Computed values

## In-Zn-O in the amorphous phase (In:Zn at. ratio 1:5), Zn atom (bonded to 3 O and 1 H; to 4 O without the defect; 1.69 Å from the defect) at an O vacancy holding two H (charge +2; as one H on metal and a hydroxyl; the missing O was bonded to 4 Zn; nearest metals Zn at 1.9 Å, Zn at 2.0 Å, Zn at 2.2 Å, Zn at 2.4 Å and Zn at 2.7 Å)
LAK on r2SCAN geometries results
remark: such values missed their lab check; a learned potential made the glass
QCC C_Q for Zn-67: 8.9 MHz

## hydroxyl-terminated monoclinic HfO2(-111) with 2.3 terminal and 2.3 bridged OH per nm², band of the Hf-O stretch of O bonded to Hf and Mo (mixed with the skeletal bend at Mo bonded to four F and three O; symmetric Mo-F stretch of F bonded to Hf and Mo; one mode per cell) at the reacting site after the step O-MoF5* + H2O → O-MoF4(OH)* + HF (earlier: MoF6 binds at O-H and loses F as HF), 1.3 nm² surface cell
rev-vdW-DF2 results
remark: such values missed their lab check in r2SCAN+rVV10; other bonds also changed, which the equation doesn't show; the product may have lower forms; less sure, as it couples to atoms that were held
harm. freq.: 383 cm^-1